Simulation summary

- As_Al substitutional defect near the Al2O3/In0.5Ga0.5As(001) interface (cation-terminated In0.5Ga0.5As face), 2.1 Å into the amorphous Al2O3 from interface 1, the upper cation-terminated (001) face of In0.5Ga0.5As against Al2O3, at a site bonded to 6 O: TASK (remark: one site in one model; shallow levels aren't counted; includes a wider rearrangement of the stack) stable charge across the gap of In0.5Ga0.5As 0.00 e